DFT results

Calculations on Ba4SrMg5 (P4/mmm) with r²SCAN yield a width of the energy range where the principal components of Re ε differ in sign of 0.00 eV and a mean ε2 over 800–2500 nm (interband only, no Drude term) of 22.

Calculations on In1 Pt1 Rh1 Sc1 (#119) with r²SCAN yield a R(450 nm) of 43 %, a R(550 nm) of 50 %, a R(633 nm) of 56 % and a R(650 nm) of 58 %.